zinc blende gallium phosphide(110) surface, t_film = 9.6 Å by PBE -> surface energy σ 0.75 J m⁻² [experiment: surface energy = 1.5 J/m² (single crystal, (110) face, indentation bend fracture)]
GaAl2(100) surface (C2/m), t_film = 21.0 Å by PBEsol -> surface energy σ 0.76 J m⁻²
iron palladium (FePd) (R-3m), (11-20) slab, t_film = 9.5 Å by LDA (remark: doubtful: it includes the strain energy of another functional's geometry) -> surface energy σ 2.31 J m⁻²
ordered In0.75Ga0.25P(010) surface (Cm), t_film = 4.1 Å by PBEsol -> surface energy σ 0.58 J m⁻²
NiMg(110) surface (Pm-3m), t_film = 8.5 Å by PBE (remark: doubtful: it includes the strain energy of another functional's geometry) -> surface energy σ 1.13 J m⁻²
halite (sodium chloride), (110) slab, t_film = 14.1 Å by PET-OMat-S (machine-learned potential) -> surface energy σ 0.32 J m⁻² [experiment: NaCl (Fm-3m): surface energy = 0.3 J/m² (in air, splitting)]
ordered TaAs0.5P0.5(100) surface (Imm2), t_film = 10.1 Å by r2SCAN (remark: doubtful: it includes the strain energy of another functional's geometry) -> surface energy σ 2.53 J m⁻²
MnFe5(100) surface (P2/m), t_film = 7.2 Å by r2SCAN (remark: doubtful: it includes the strain energy of another functional's geometry) -> surface energy σ 2.94 J m⁻²
Ga3PSb2(100) surface (I-4m2), t_film = 4.2 Å by r²SCAN+D3(BJ) (remark: doubtful: it includes the strain energy of another functional's geometry) -> surface energy σ 0.60 J m⁻²
rock salt potassium chloride(001) surface, t_film = 18.7 Å by SevenNet-l3i5 (machine-learned potential) -> surface energy σ 0.11 J m⁻² [experiment: surface energy = 0.11 J/m² ((001) face, extrapolated to 0 K, cleavage or contact angle)]
InGaPAs (R3m), (11-20) surface, 6.1 Å film by PW91 -> surface energy σ 0.56 J m⁻²
ordered RuP0.5Sb0.5(010) surface (Pmn21), t_film = 6.5 Å by PET-OMAD-S (machine-learned potential) -> surface energy σ 1.37 J m⁻²